Q: What does DD-PBE0 give for an interstitial O2 molecule in amorphous In-Ga-Zn oxide (In:Ga:Zn = 1:1:2) (mean over sites beside voids) (remark: a learned potential made the glass; not checked against measurements; it may sooner change its charge at most sites; a lower hop is often missed; one hop doesn't show how mobile it is; the sites that gave a value needn't be typical)?
A: The lowest barrier for an elementary O2 migration step at charge 0 is 1.82 eV.

Task: estimate the HISS result for F interstitial in amorphous Ga-Zn-O (Ga:Zn = 1:2) (averaged over sites) (remark: a learned potential made the glass; not checked against measurements; a lower hop is often missed; one hop doesn't show how mobile it is).
Answer: lowest F hopping barrier, q = -1 0.95 eV

Q: What does HSE06 give for V_O in a-In-Si-O (In:Si = 5:1) (averaged over sites) (remark: a learned potential made the glass; not checked against measurements)?
A: The lowest single-hop migration barrier of the vacancy in charge state +2 is 0.71 eV.

Task: estimate the HISS result for interstitial H in amorphous In-Hf oxide (In:Hf = 5:1) (mean over sites) (remark: a learned potential made the glass; not checked against measurements; in r2SCAN it would probably ionise first at some sites).
Answer: lowest barrier for a single H hop between metal atoms, charge state -1 0.94 eV

Q: What does r2SCAN give for interstitial O in a non-crystalline In-Ga-Zn mixed oxide (In:Ga:Zn = 1:3:6 by moles of metal) (averaged over sites) (remark: a learned potential made the glass; not checked against measurements; it may sooner change its charge at some sites; a lower hop is often missed)?
A: The lowest single-hop barrier (charge -2, the spare oxide ion moves on) is 0.75 eV.

Task: estimate the HSE06 result for V_O defect in amorphous InGaZnO4 (averaged over 4 sites with 3 In and 1 Zn around the O site) (remark: a learned potential made the glass; not checked against measurements).
Answer: lowest single-hop migration barrier of the vacancy in charge state +2 0.79 eV

Task: estimate the HSE06 (relaxed in HSE06) result for an O vacancy occupied by one H in amorphous indium–gallium–tin–zinc oxide with In:Ga:Sn:Zn = 2:1:1:2 (averaged over sites) (remark: a learned potential made the glass; not checked against measurements; in r2SCAN it would probably ionise first at some sites).
Answer: lowest activation energy for one-step transfer of H from metal to oxygen forming OH, charge +1 1.31 eV

Q: What does r2SCAN give for O interstitial in amorphous In-Zn-O (In:Zn = 1:2) (averaged over sites) (remark: a learned potential made the glass; not checked against measurements; it may sooner change its charge at most sites; a lower hop is often missed)?
A: The lowest single-hop barrier (charge 0, the O-O bond passes to another pair of O) is 1.04 eV.

Q: What does HSE06 give for hydrogen-occupied oxygen vacancy (one H) in a-In-Si-Zn-O, metal atomic ratio In:Si:Zn = 3:1:2 (averaged over sites) (remark: a learned potential made the glass; not checked against measurements)?
A: The lowest activation energy for one-step transfer of H from metal to oxygen forming OH, charge +1 is 1.10 eV and the lowest barrier for a single H hop between metal atoms, charge state +1 is 1.38 eV.

Task: estimate the HSE06 result for an O vacancy holding one H in amorphous Ga-Sn oxide (Ga:Sn = 1:1) (mean over sites) (remark: a learned potential made the glass; not checked against measurements).
Answer: lowest activation energy for one-step transfer of H from metal to oxygen forming OH, charge +1 1.14 eV